Computed values

## trigonal HgHfF₆ in P3̄1c
hybrid DFT (HSE06) results
net magnetic moment: 0.00 μB per atom

## orthorhombic Cr₅ReB₄ in Amm2
DFT (r2SCAN) results
net magnetic moment: 0.00 μB per atom

## orthorhombic La₃Mn₂As₂F₇ in Imm2
DFT-PBE results
net magnetic moment: 0.00 μB per atom

## monoclinic La₂SeI₄ in C2/m
r2SCAN+rVV10 results
net magnetic moment: 0.00 μB per atom

## tetragonal Ra₂SrTeF₄ in P4/mmm
r2SCANh results
net magnetic moment: 0.00 μB per atom

## rhombohedral scandium bromide in R3̄
DFT-PBE results
net magnetic moment: 0.00 μB per atom

## CrVMoO7 in P-1
DFT (r2SCAN) results
net magnetic moment: 0.00 μB per atom

## cubic Yb₂PdPb in Fm3̄m
DFT-PBE results
net magnetic moment: 0.00 μB per atom

## monoclinic cobalt pyrovanadate in C2/m
DFT-PBE results
net magnetic moment: 0.00 μB per atom

## orthorhombic SrFe₂O₄ in Ama2
r2SCAN+U results
net magnetic moment: 0.00 μB per atom

## rock-salt MnO in Fm-3m
hybrid DFT (HSE06) results
net magnetic moment: 0.00 μB per atom

## orthorhombic Lu₃AlO₆ in Cmc2₁
hybrid DFT (HSE06) results
net magnetic moment: 0.00 μB per atom

## Mn2FePd6Zn in I-4m2
DFT (r2SCAN) results
net magnetic moment: 0.00 μB per atom

## tetragonal Cs₄RbBr₅ in P4/mmm
HSEsol results
net magnetic moment: 0.00 μB per atom

## monoclinic Li₂MnF₅ in C2/c
DFT-PBE results
net magnetic moment: 0.00 μB per atom

## hexagonal BaSrCl₄ in P6̄
r2SCAN+rVV10 results
net magnetic moment: 0.00 μB per atom